Crystal & Space group & Case & Theory & Lowest optical phonon at the zone centre (negative if imaginary) [cm⁻¹] \\
\hline
Zr$_2$Ni$_4$GaSb & P$\bar{3}$m1 & - & GGA-PBEsol & 102.9 \\
C18H8N4O2 & P21/c & at 4 GPa & MACE-MPA-0+D3(BJ) (machine-learned potential) & 42.50 \\
MgPd$_5$Cu$_2$ & I4/mmm & - & PET-MAD-S 1.6 (machine-learned potential) & 104.2 \\
Sr$_3$Ca$_3$As$_4$Sb$_2$ & P$\bar{6}$2m & - & PET-OMAD-S+D3(BJ) (machine-learned potential) & 72.94 \\
Mn$_4$Fe$_2$InGa & Pmmm & - & PET-OMat-S (machine-learned potential) & 99.88 \\
K6AsBi & P-6m2 & - & WC & 37.88 \\
BaPbHf2O6 & Pmm2 & - & SevenNet-l3i5 (machine-learned potential) & 34.34 \\
Pb$_5$CdSeTe$_5$ & P3m1 & - & GFN1-xTB (tight binding) & 35.31 \\